SnZrSe<sub>4</sub> [P-3m1, #164], temperature: 600, bands: hse06, carriers: electrons, doping: 19 / r2SCAN's bands fitted to HSE06's (with spin-orbit coupling) / E<sub>g</sub> used (HSE06+SOC) 0.93 eV
GaInZnSe<sub>4</sub>(100) [I-4, #82] / r²SCAN / surface energy 0.50 J/m²
InBa<sub>3</sub>Na [Cmcm, #63] / r2SCAN+rVV10 / intraband plasma frequency maximised over crystal directions 1.65 eV
AlGa<sub>3</sub>N<sub>4</sub> [Pm, #6] / HSE06, on the structure from r2SCAN / high-frequency dielectric constant (HSE06) 4.87
Zn<sub>2</sub>Ca<sub>3</sub>P<sub>4</sub> [C2/m, #12] / r²SCAN / phonon mean-free-path at a normalised accumulated thermal conductivity of 0.5 at room temperature (Peierls–Boltzmann equation, r²SCAN) 25.1 nm / four-phonon (4ph) share of scattering among the phonons responsible for heat transport at room temperature from the Peierls–Boltzmann equation in r2SCAN 6.0 %
chalcopyrite ZnGeP<sub>2</sub> [I-42d, #122] / PBEsol, with the gap widened to HSE06's / ion-clamped dielectric constant (E<sub>g</sub> increased to the HSE06 value) 10.3 / total (electronic + ionic) dielectric constant with the gap shifted to that of HSE06 12.1
Cd4ZnTe5 [R3m] / r²SCAN / ΔH<sub>f</sub> -0.56 eV/atom
InS [I4/mmm, #139] / r²SCAN / magnetization M 0.00 Bohr magnetons per atom